| Formula | Space group | Case | Method | Remark | Result |
|---|---|---|---|---|---|
| Co-Ag-Cu compound Co3Ag2Cu3 | P3m1, trigonal | - | r²SCAN | - | formation energy 0.2 eV per atom |
| Au7GaSn2Sb2 | I4/mmm | neutral Ga-on-Sn antisite, 24-atom cell | PBEsol | - | density of states within about 0.4 eV of the Fermi level 0.451 states/eV per atom |
| Sr-Ag-Ga compound Sr2AgGa | Amm2, orthorhombic | (010) slab, 9.1-Å-thick slab | PBEsol | - | calculated band gap 0.0 eV |
| TaMoN (tantalum molybdenum nitride) | P4/nmm, tetragonal | gold-on-molybdenum substitution (Au_Mo), 1 out of 8 | r²SCAN | - | substitution energy 2.3 eV |
| Cu8Ge (copper germanide) | I4/mmm, tetragonal | (110) slab, 10.7-Å-thick slab | LDA | - | work function 4.9 eV |
| Mg2VO4 | Fd-3m | C substituting for O, 1 in 16 | PBEsol | - | lattice constant a 8.349 Å; mean distance from the doped site to its nearest neighbour 1.695 Å; change in volume per atom 0.788 % |
| Nb-Pd-Au compound NbPd14Au | P4/mmm, tetragonal | neutral gold on the palladium site (Au_Pd) (site 2 of 5), 32-atom cell, chemical potentials of the pure elements | MACE-MPA-0 (machine-learned potential) | - | formation energy -0.3 eV |
| ordered Pt3Ge1.5Si0.5 | C2/m, monoclinic | gold-on-platinum substitution (Au_Pt) (next to 3 Ge, 5 Pt and 2 Si), 1 out of 18 | HSE06 | - | density of states within about 0.4 eV of the Fermi level 0.275 states/eV per atom |
| stannite SnHgCu2Te4 | - | nickel-on-mercury substitution (Ni_Hg), 1 out of 4 | HSE06 | - | calculated gap between filled and empty levels 0.000 eV |
| ordered PtSe1.2Te0.8 | P3m1, trigonal | phosphorus-on-selenium substitution (P_Se) (site 4 of 6), 1 out of 18 | r2SCAN+D3(BJ)-ATM | - | density of states within about 0.4 eV of the Fermi level 0.266 states/eV per atom |
| BaGd2PdO5 (barium gadolinium palladium oxide) | P4/mbm, tetragonal | (101) slab, 4.4-Å-thick slab | r²SCAN | - | ionization energy 4.0 eV |
| Mo3TiC2N2 | P3m1, trigonal | neutral missing nitrogen atom (v_N) (next to 6 Mo), 32-atom supercell | PBEsol | - | density of states within about 0.4 eV of the Fermi level 0.517 states/eV per atom; spin polarisation near the Fermi level -0.92 %; net spin moment of the cell 1.946 μB; largest spin moment on one atom 0.260 μB |
| ordered Sn0.125Ge0.25Si0.625 | Pmm2, orthorhombic | carbon-on-germanium substitution (C_Ge) (site 2 of 2), 1 out of 8 | MACE-MPA-0 (machine-learned potential) | - | substitution energy 1.7 eV |
| EuMg2H6 (europium magnesium hydride) | P4/mmm, tetragonal | neutral missing hydrogen atom (v_H) (14-fold site), 36-atom supercell | r²SCAN | - | largest spin moment on one atom 6.796 μB |
| Al2GaCuRh2Hf3 | Amm2, orthorhombic | (010) slab, 18.5-Å-thick slab | BEEF-vdW | - | work function 4.3 eV |
| ordered Hf0.5Zr0.5PdCuIn | P-4m2, tetragonal | - | r²SCAN | - | density 10.26 g/cm³; mean distance to the nearest neighbour 2.794 Å; mean distance from Zr to its 8 nearest neighbours 2.825 Å; mean distance from Hf to its 8 nearest neighbours 2.784 Å |
| Fe8Co2Si (iron cobalt silicide) | C2/m, monoclinic | - | PBEsol | - | lowest optical phonon at the zone centre (negative if imaginary) 145.5 cm⁻¹ |
| Nb-Mo-Pd compound NbMoPd4 | Pmmm, orthorhombic | (110) slab, 6.8-Å-thick slab | r²SCAN | - | density of states within about 0.2 eV of the Fermi level 0.773 states/eV per atom |
| Pt2SSe3 | - | neutral Pt-on-Se antisite (site 1 of 2) in a sheet, 24-atom cell | rVV10 | - | electron affinity 4.6 eV |
| Ba-Ca compound Ba2Ca7 | P-31m, trigonal | hafnium-on-calcium substitution (Hf_Ca) (next to 6 Ba and 6 Ca), 14.3% Hf doping | optB88-vdW | - | density of states within about 0.4 eV of the Fermi level 1.622 states/eV per atom |
| ScAuZnAl | - | (110) film, about 9 Å thick, with Li for the outermost Zn | r²SCAN | - | density of states within about 0.2 eV of the Fermi level 0.526 states/eV per atom |
| InB4Sb5 | Cm | neutral B vacancy (site 1 of 2), 30-atom cell | HSE06 | - | density of states within about 0.4 eV of the Fermi level 0.131 states/eV per atom |
| Li3SrNb4O12 (lithium strontium niobium oxide) | Im-3, cubic | phosphorus-on-oxygen substitution (P_O), 1 out of 24 | PBEsol | - | substitution energy 6.2 eV |
| YBO2Se | Cmc21 | (100) surface, 8.4 Å film | PBEsol | - | electron affinity 2.5 eV |
| Mn2Fe2Ni3 | I4mm | Pt substituting for Ni (next to 4 Fe, 4 Mn and 4 Ni), 6.67% Pt | PBEsol | doubtful | density of states within about 0.4 eV of the Fermi level 1.209 states/eV per atom; spin polarisation near the Fermi level 6.07 %; net spin moment of the cell 23.74 μB; largest spin moment on one atom 2.491 μB |
| VWMo2Si8 (vanadium tungsten molybdenum silicide) | Cmm2, orthorhombic | (010) slab, 3.9-Å-thick slab | MGGAC | - | density of states within about 0.2 eV of the Fermi level 0.988 states/eV per atom |
| Sr3Fe2GaO9 (strontium iron gallium oxide) | P-3m1, trigonal | - | r²SCAN | doubtful | spin polarisation near the Fermi level 58.90 % |
| uranium diboride | P6/mmm, hexagonal | neutral missing boron atom (v_B), uranium-rich, 36 atoms/cell | r²SCAN | - | formation energy 2.6 eV |
| InGaSe2 | P4/mmm | - | HISS | - | density of states within about 0.4 eV of the Fermi level 0.322 states/eV per atom |
| MgSc5N6 (magnesium scandium nitride) | C2/m, monoclinic | - | HSE06 | - | calculated band gap 0.0 eV |
| ordered SnS1.5Se0.25Te0.25 | P3m1, trigonal | antimony-on-tin substitution (Sb_Sn) (site 4 of 4), 1 out of 16 | OFR2 | doubtful: it includes the strain energy of another functional's geometry | substitution energy 1.0 eV |
| Al6Cu2Co2RhPdHf6 | P-6, hexagonal | - | PBEsol | doubtful: the average over energy may be far from the value at the Fermi level itself, and can even change the other way | density of states within about 0.4 eV of the Fermi level 0.410 states/eV per atom |